H₂(ads) → 2 H(ads) on Al/Ni-terminated NiAl(110), H precoverage 14.9 nm⁻², 0.94 nm² cell by harmonic transition-state theory on rev-vdW-DF2 (remark: this method missed its lab check on clean surfaces' barriers; DFT didn't follow the whole path) → log10 of the forward rate constant in s⁻¹ (200 °C) 5.7, log10 of the forward rate constant in s⁻¹ (300 °C) 6.5, log10 of the forward rate constant in s⁻¹ (400 °C) 7.0, log10 of the reaction probability per collision from the gas (300 °C, if the layer doesn't block it) -4.4
molybdenum disilicide (I4/mmm), interstitial niobium diffusion by RPBE on r2SCAN geometries (remark: not checked against measurements) → migration barrier (within the (001) plane) 1.59 eV, upper bound on the migration barrier (in all three dimensions) 3.26 eV, energy of the true interstitial above the lowest form, where it takes a host atom's site 0.42 eV, migration barrier as a true interstitial, never resting on a host atom's site 1.17 eV
a-In–Ga–Zn–O with cation ratio In:Ga:Zn = 2:1:1, O atom (bonded to 2 In, 1 Ga and 1 Zn at 1.82 to 2.40 Å), defect-free, quenched sample 8 by HSE06 on r2SCAN geometries (remark: such values missed their lab check; a learned potential made the glass) → quadrupole coupling C_Q of ¹⁷O -3.29 MHz
reaction Ir(C2H4)2(acac)* → Ir(C2H4)2* + acac* on Ir(111) precovered with 5.0 C2H5 per nm², 1.61 nm² cell, acac: acetylacetonate by optB88-vdW//rev-vdW-DF2 (remark: the same calculation in rev-vdW-DF2 missed its lab check on clean surfaces' barriers; the barrier may be too high, as the path starts above the reactants' lowest state; DFT didn't follow the whole path) → activation barrier from the adsorbed reactant 2.98 eV, energy of the transition state relative to the gas-phase reactant 1.93 eV
a-In-Ga-O (cation ratio In:Ga = 2:1), O atom (bonded to 2 In and 1 Ga; 2.97 Å from the defect) at an O vacancy holding two H (charge +2; as one H on metal and a hydroxyl; the missing O was bonded to 2 In and 1 Ga; nearest metals Ga at 1.9 Å, In at 2.2 Å, In at 2.2 Å, In at 3.4 Å and In at 3.7 Å) by r²SCAN (remark: such values missed their lab check; a learned potential made the glass) → quadrupole coupling C_Q of ¹⁷O -6.29 MHz, field-gradient asymmetry η 0.73
Si₀.₅Ge₀.₅(001)/SiO₂ interface with Si₀.₅Ge₀.₅ pseudomorphically strained to Si, Si dangling bond (backed by two Si and one Ge, a centre of the Pb family) near the interface, 0.9 Å into the Si0.5Ge0.5 from interface 1, total charge 0, reaction: Si• + HF → Si-F + H by RPBE (remark: one path at one site in one model; the released atom ends up bonded, not free; an end point may not be fully relaxed; more than one step, with one saddle converged; not checked against measurements) → energy of the transition state relative to the neutral dangling bond alone and HF in the gas 1.30 eV
amorphous AlN, reaction Al-N + CH3OH → Al-OCH3 + H-N of one molecule with one Al-N bond, at one 1.9 Å bond picked for a low transition state, with the attacked Al bonded to 4 N, and the leaving N to 5 Al at angles of 85°, 96°, 104° and 133° to the bond by rev-vdW-DF2 on r2SCAN+rVV10 geometries (remark: barely checked against measurements; a learned potential made the glass; other bonds change too; probably about 0.2 eV too low, to judge by coupled cluster on molecules; the search is unsure in glasses with a metal; the attacked bond doesn't fully break) → transition-state energy (relative to the free gas and the empty glass) 2.77 eV
adsorbed Ni monomer on compressively strained Cu(100) (3%, biaxial) by r2SCAN+rVV10 → energy change on exchange with a surface atom -0.458 eV
low-density amorphous InGaZnO₄ (4.75 g/cm³), O atom (bonded to 2 In, 1 Ga and 1 Zn; 3.27 Å from the defect) at an O vacancy (charge 0; the missing O was bonded to 2 In and 1 Ga; nearest metals In at 1.5 Å, Ga at 1.7 Å, Zn at 2.5 Å, In at 2.7 Å and Ga at 3.0 Å) by HSE06 on r2SCAN geometries (remark: such values missed their lab check; a learned potential made the glass; includes a lasting rearrangement of the glass) → quadrupole coupling C_Q of ¹⁷O 4.43 MHz
LaAlO₃ in the amorphous state, reaction Al-O + H2O → Al-OH + H-O of one molecule with one Al-O bond, at one 1.73 Å bond picked as typical, with the attacked Al bonded to 4 O, and the leaving O to 2 Al and 2 La at angles of 84°, 118° and 131° to the bond by PBE0-D3(BJ) on r2SCAN+rVV10 geometries (remark: barely checked against measurements; a learned potential made the glass; other bonds change too; probably about 0.2 eV too low, to judge by coupled cluster on molecules; the search is unsure in glasses with a metal; the attacked bond doesn't fully break) → transition-state energy (relative to the free gas and the empty glass) 1.08 eV
a 2-atom Co cluster on β-Si3N4(10-10) with 4.5 NH2 and 4.5 NH per nm², unreacted with the surface by PBEsol (remark: the same calculation in r2SCAN+rVV10 missed its lab check; may include a change of the surface itself; an atom lies within the surface) → energy of the heaped or upright form less the flat-lying form -0.35 eV
oxygen interstitial near the heterointerface of an amorphous SiO₂ film on amorphous InGaZnO₄, 1.8 Å into the amorphous InGaZnO4 from interface 1, bonded to 1 In + 1 Si + 1 Zn at charge +2, bonded to 1 In + 1 Si + 1 Zn at charge -2 by HISS (remark: one site in one model; the defect moves or rebonds away from this site; not converged with the cell's size; its depth differs with its charge; the same calculation in HSE06 missed its lab check) → effective correlation energy U (charge +1) 0.86 eV
fluorinated anatase TiO₂(101) with an F coverage of 10.3 nm⁻², reaction Ti* + 4 F* + 4 SiI4(g) → Ti vacancy + TiI4(g) + 4 SiFI3(g) at a top Ti atom (originally bonded to 4 O and 2 F), 1.16 nm² cell by ωB97M-V//r2SCAN+rVV10 (remark: r2SCAN+rVV10 missed its lab check on which materials etch) → overall reaction energy per atom removed 2.76 eV
hydroxyl-terminated wurtzite ZnO(0001) with bridging OH at a surface density of 5.6 nm⁻², surface Zn atom (bonded to H and 3 O; 1.4 Å below the adsorbate-free surface's top heavy atom) beside reacted B2H6 (rearranged), coverage 0.92 per nm² by r2SCAN ΔSCF on r2SCAN+rVV10 geometries (remark: its lab check passed, but had no case like this; the slab has an unscreened polarization field; other products may be lower) → final-state (screening) part of the Zn 2p3/2 shift (relative to the substrate's own line) -0.09 eV
Co(CO)₂* on Al/Co-terminated CoAl(110) precovered with 6.6 CO/nm², 0.91 nm² cell by RPBE//rev-vdW-DF2 (remark: the same calculation in rev-vdW-DF2 missed its lab check on clean surfaces; the program warned about an electronic state; the layer rearranges into a higher form than its reference, and a lower one may exist; a ligand is bound by another atom than usual) → change in adsorption energy from the clean surface (positive if weaker) 1.47 eV
monoclinic ZrO2 (P21/c), As on O's site, threefold O site, charge +5, As relaxed off the site, like an interstitial beside a vacancy, no free-carrier scattering, 1e20 defects/cm³ by PBEsol (partly with r2SCAN force constants) + T-matrix and Boltzmann transport (remark: the same calculation in r2SCAN missed its lab check on dopants that give free carriers; the defect's scattering is probably a little low; the host's anharmonic force constants fit less well than usual) → mean phonon-defect scattering rate from the force-constant change alone (1.5 THz) 20 ns⁻¹, mean phonon-defect scattering rate from the force-constant change alone (2 THz) 120 ns⁻¹, mean phonon-defect scattering rate from the force-constant change alone (3 THz) 220 ns⁻¹, mean phonon-defect scattering rate from the force-constant change alone (4 THz) 260 ns⁻¹, mean phonon-defect scattering rate from the force-constant change alone (6 THz) 310 ns⁻¹, mean phonon-defect scattering rate from the force-constant change alone (8 THz) 310 ns⁻¹
Si (Fd-3m), ordered alloy with N on 1 of 16 Si sites, neutral Si15N cell of symmetry R3m, in tension along [111], other stresses relaxed by r²SCAN (remark: run without spin, though a magnetic state lies lower at the highest stress; the cell distorts with no load, and only one orientation of that was followed) → transverse strain (perpendicular to the load and to [1-10], at 1% tensile strain) -0.1 %, transverse strain (perpendicular to the load and to [1-10], at 2.5% tensile strain) -0.4 %, transverse strain (perpendicular to the load and to [1-10], at 5% tensile strain) -0.7 %, transverse strain (perpendicular to the load and to [1-10], at 7.5% tensile strain) -0.9 %, transverse strain (perpendicular to the load and to [1-10], at 10% tensile strain) -1.2 %, transverse strain (perpendicular to the load and to [1-10], at 12.5% tensile strain) -1.3 %
4H-silicon carbide, defect pair of a carbon interstitial and a magnesium-for-silicon substitution (Cᵢ–Mg_Si), on the quasi-cubic site of Si, net spin 0 μB at charge 0 and 1 μB at charge -1 by DD-r2SCAN (remark: such barriers missed their lab check, and real ones can be far lower) → classical capture barrier from the configuration-coordinate curves (hole capture at charge -1) 1.96 eV, Marcus capture barrier (hole capture at charge -1) 0.53 eV
beryllium telluride (F4̄3m), in shear on (111) along [-1-12], other stresses relaxed by r²SCAN → true shear stress (at 21% shear strain) 8.70 GPa, true shear stress (at 24.5% shear strain) 9.91 GPa, true shear stress (at 28% shear strain) 10.7 GPa, true shear stress (at 29.8% shear strain) 10.8 GPa, true shear stress (at 30.6% shear strain) 10.7 GPa, true shear stress (at 31.5% shear strain) 10.2 GPa
reaction Ru(EtCp)(dmpd)* → Ru(cyclo[C(CH2CH3)CCHCHCH])(dmpd)* + H* on Ru(10-15) precovered with 11.8 H per nm², 1.69 nm² cell, dmpd: 2,4-dimethylpentadienyl by optB88-vdW//rev-vdW-DF2 (remark: the same calculation in rev-vdW-DF2 missed its lab check on clean surfaces' barriers; the barrier may be far too high, as the path may not begin at the reactant's lowest pose) → activation barrier from the adsorbed reactant 1.27 eV, energy of the transition state relative to the gas-phase reactant -1.49 eV
monoclinic hafnium dioxide, silicon-for-oxygen substitution (Si_O), on the 4e site with 3 Hf + 1 O neighbours at a mean 2.19 Å by HSE06 (remark: a charge may not be stable; the host's gap may be too narrow) → transition level below conduction band (-3/-4) 0.11 eV
Si vacancy near the interface of Al₂O₃ on the (0001) face of 4H-SiC, 0.8 Å into the 4H-SiC from interface 1, the Si face, (0001), of 4H-SiC against Al2O3, at a site bonded to 3 C + 1 O, Fermi level at the VBM of 4H-SiC, against Si by HSE06 (remark: one site in one model; includes a wider rearrangement of the stack; not checked against measurements) → formation energy (charge -2) 11.55 eV
bare amorphous Al2O3, Ga atom (bonded to 2 C, and to O of the surface) of intact adsorbed GaMe3, coverage 0.90 per nm² by r2SCAN on r2SCAN+rVV10 geometries (remark: one small patch, and a learned potential made the glass; partly dissociated, with a bond stretched by over 18%; at best metastable, as a reacted form is lower) → Bader charge of Ga (ground state) 1.40 e, Bader charge of Ga (with the core hole, counting its charge) 1.68 e, adsorbate's gain of Bader electrons with the core hole (which overstates the charge transfer) 0.16
boron phosphide (F4̄3m), in shear on (111) along [1-10], other stresses relaxed by RPBE → true shear stress (at 21% shear strain) 23.9 GPa, true shear stress (at 24.5% shear strain) 25.6 GPa, true shear stress (at 28% shear strain) 26.6 GPa, true shear stress (at 31.5% shear strain) 27.3 GPa, true shear stress (at 35% shear strain) 27.0 GPa, true shear stress (at 38.5% shear strain) 23.7 GPa
clean (111) face of In₂O₃ in the bixbyite structure, etch step *OH + *OH → *O + H2O(g) (H2O forming from OH and a neighbouring OH; once the site has reacted with 2 HCl), 1.78 nm² cell by rev-vdW-DF2//r2SCAN+rVV10 (remark: not checked against measurements; other bonds change too; the initial surface may have a lower form) → reaction energy (to the separated products, at the best site found) 1.94 eV
bare Mo(110) slab, C atom (bonded to O and Co, and to 3 Mo of the surface; one of 2 alike) of intact adsorbed Co(CO)3(NO), coverage 0.89 per nm² by RPBE ΔSCF on r2SCAN+rVV10 geometries (remark: its lab check passed, but had no case like this) → core-level C 1s binding energy (from the Fermi level, calibrated to one measured line) 284.78 eV
cubic Y2O3 (Ia-3), N on O's site next to Si on Y's site, in its lowest form at each charge by DD-r2SCAN (remark: not checked against measurements) → relaxation volume (charge 0) -12.9 Å³, slope of the formation energy with tensile biaxial strain in the (001) plane (charge 0, minimum over orientations) 85 meV/%, slope of the formation energy with tensile biaxial strain in the (001) plane (charge 0, maximum over orientations) 148 meV/%, slope of the formation energy with tensile strain under uniaxial stress along [110] (charge 0, minimum over orientations) 12 meV/%, slope of the formation energy with tensile strain under uniaxial stress along [110] (charge 0, maximum over orientations) 67 meV/%
zinc telluride, interstitial fluorine diffusion, path: the lowest for long-range travel, charge -1 by r²SCAN (remark: not checked against measurements) → lowest principal value of the saddle's elastic dipole less the ground state's orientation average (positive if it expands the crystal) -3.5 eV, middle principal value of the saddle's elastic dipole less the ground state's orientation average (positive if it expands the crystal) -3.2 eV, highest principal value of the saddle's elastic dipole less the ground state's orientation average (positive if it expands the crystal) 5.5 eV
TS of Ti–O bond cleavage by OH⁻ in water, for the Ti(OH)₃–OTi(OH)₃ cluster model of TiO₂, 4 further explicit waters, etchant at 1 mol/L, hydrolysis; at this point: Ti-O breaks by B3LYP-D4/C-PCM → Ti-O distance (bond to the leaving group) 3.119 Å, magnitude of the imaginary frequency 41 cm-1
amorphous SiO₂ with 4.1 OH/nm², band of the Si-O stretch of OH bonded to Si (mixed with the motion of the slab's own bonds; the lower in wavenumber of 2 such; 4 modes per cell) at the reacting site before the step O-H* + SiMe3(OEt) → O-SiMe2(OEt)* + CH4, 1.5 nm² cell by PBEsol (remark: one small patch, and a learned potential made the glass) → mean length of the stretching bonds 1.632 Å
ordered Hf₀.₅Zr₀.₅O₂ (Pc), defect pair of a missing oxygen atom and an yttrium-for-hafnium substitution (v_O–Y_Hf), polar orthorhombic phase, Hf and Zr in alternate (001) planes, charge 0, spin 1/2, on the O site with 2 Hf and 1 Zr at a mean 2.11 Å, about C1 symmetry, nucleus: O with 2 Hf at 2.08 to 2.34 Å and 2 Zr at 2.17 to 2.22 Å, 2.22 Å from the atom with the most spin by DD-PBE0 on HSE06 geometries (remark: the sign means little, as η is near 1) → quadrupole coupling eQVzz/h of ¹⁷O 0.95 MHz
aluminum (Fm3̄m), vacancy-trapped iodine by r²SCAN (remark: not checked against measurements; the small cell strains the interstitial, raising its energy) → log10 of the vacancies per host atom needed to trap half of the I (100 °C) -53.7, log10 of the vacancies per host atom needed to trap half of the I (400 °C) -29.3, log10 of the vacancies per host atom needed to trap half of the I (800 °C) -17.9